First-principles data

[MACE-MPA-0 (machine-learned potential)] Cd2Hg2ZnTe5 (R3m): elastic constant C44 = 11.54 GPa, Poisson's ratio (Hill average) = 0.332
[PBEsol] Ti₄CS(100) surface (I4̄m2, no. 119), slab thickness = 8.9 Å: density of states within about 0.2 eV of the Fermi level = 0.775 states/eV per atom
[PBE] orthorhombic CaCl2 (Pnnm): formation energy = -2.46 eV/atom [experimental value: formation enthalpy -796 kJ/mol, or -2.75 eV/atom (deformed rutile, 298 K)]
[PBE] In2Ga2PSbAs2 (C2): energy of mixing from In2Ga2PAs3 and In2Ga2PSb3 in the C2 structure = 6.619 meV/atom